Formula, Space group, experiment, Theory, Remark, Formation energy [eV per atom]
ordered Zr₀.₂₅Ti₀.₇₅Si₂, No. 25, -, GGA-PBEsol, -, -0.69
LuBr₂, No. 225, -, GGA-PBE, -, -1.49
ordered W₀.₇₅Mo₀.₂₅Se₁.₂₅Te₀.₇₅, No. 6, -, PBE+D3(BJ), -, -0.38
Ti₂WNbO₈, No. 10, -, RPBE, doubtful: it includes the strain energy of another functional's geometry, -2.35
TiLaMgO₄, No. 107, -, GGA-PBEsol, -, -2.68
ordered Sn₀.₅Si₀.₅C, No. 122, -, MS2, doubtful: it includes the strain energy of another functional's geometry, 0.28
SnPb₂Se₂Te, No. 139, -, MACE-MPA-0 (machine-learned potential), -, -0.48
Pb₃Si₅C₄, No. 156, -, PET-OMat-S (machine-learned potential), -, 0.73
rubidium triiodide, No. 139, "RbI3 (orthorhombic, Pnma): formation enthalpy -345 kJ/mol", MACE-MPA-0 (machine-learned potential), -, -0.81
VHfN₂, No. 123, -, PW91, doubtful: it includes the strain energy of another functional's geometry, -1.53
Sn2Si4C5Ge, P3m1, -, DFT-LDA, doubtful: it includes the strain energy of another functional's geometry, 0.18
ordered Zr₀.₆Ti₀.₄O₂, No. 139, -, WC, doubtful: it includes the strain energy of another functional's geometry, -3.31
cadmium hafnate, No. 12, -, DFT-LDA, -, -2.82
Ca3Ga, Fm-3m, -, r²SCAN, -, -0.11
MgZrBi2, R-3m, -, DFT-LDA, doubtful: it includes the strain energy of another functional's geometry, -0.23
ordered Sn₀.₇₅Ge₀.₂₅S, No. 8, -, r²SCAN, doubtful: it includes the strain energy of another functional's geometry, -0.38